Computed values

the gas-phase dissociative ionization e⁻ + W(NMe2) → W⁺ + NMe2 + 2 e⁻ by B2GP-PLYP-D3(BJ)//ωB97X-D3(BJ) (remark: not checked against measurements) → 0 K thermochemical threshold energy 11.29 eV
the gas-phase dissociative electron attachment e⁻ + TaCl4(OSiH3) → TaCl3(OSiH3) + Cl⁻ by ωB97M-V//ωB97X-D3(BJ) (remark: not checked against measurements) → 0 K thermochemical threshold energy 0.19 eV
gas-phase dissociative ionization e⁻ + AsMe → As + CH3⁺ + 2 e⁻ by r²SCAN-D4//ωB97X-D3(BJ) (remark: not checked against measurements) → 0 K thermochemical threshold energy 12.48 eV
gas-phase dissociative electron attachment e⁻ + HfCp(OH) → Hf(OH)⁻ + Cp by r²SCAN-D4//ωB97X-D3(BJ) (remark: not checked against measurements) → 0 K thermochemical threshold energy 4.15 eV
gas-phase dissociative electron attachment e⁻ + B(SiMe3)Cl2 → BCl2 + SiMe3⁻ by B2GP-PLYP-D3(BJ)//ωB97X-D3(BJ) (remark: not checked against measurements) → 0 K thermochemical threshold energy 3.03 eV
NCO⁻ formation from gaseous Si(NCO)4 by electron-induced ion-pair dissociation, leaving Si(NCO)3⁺ by B2GP-PLYP-D3(BJ)//ωB97X-D3(BJ) (remark: not checked against measurements) → 0 K thermochemical threshold energy 9.05 eV
the gas-phase dissociative ionization e⁻ + Ge(OAc)2 → Ge(OAc) + OAc⁺ (rearranged) + 2 e⁻ by PBE0-D3(BJ)//ωB97X-D3(BJ) (remark: not checked against measurements) → 0 K thermochemical threshold energy 11.83 eV
gas-phase dissociative ionization e⁻ + As(tBu) → As⁺ + tBu + 2 e⁻ by r²SCAN-D4//ωB97X-D3(BJ) (remark: not checked against measurements; an atom's spin-orbit lowering may be too small) → 0 K thermochemical threshold energy 11.91 eV
gas-phase dissociative electron attachment e⁻ + AlCl2(NMe2) → AlCl(NMe2) + Cl⁻ by PBE0-D3(BJ)//ωB97X-D3(BJ) (remark: not checked against measurements) → 0 K thermochemical threshold energy 1.44 eV
the gas-phase dissociative electron attachment e⁻ + TeOCl2 → TeCl2⁻ + O by PBE0-D3(BJ)//ωB97X-D3(BJ) (remark: not checked against measurements) → 0 K thermochemical threshold energy 0.91 eV
the gas-phase dissociative electron attachment e⁻ + Ag(NH3) → Ag⁻ + NH3 by B2GP-PLYP-D3(BJ)//ωB97X-D3(BJ) (remark: not checked against measurements) → 0 K thermochemical threshold energy -0.92 eV
gas-phase dissociative ionization e⁻ + BH3(NHMe2) → BH2(NHMe2)⁺ + H + 2 e⁻ by CCSD(T)//ωB97X-D3(BJ) (remark: not checked against measurements) → 0 K thermochemical threshold energy 9.58 eV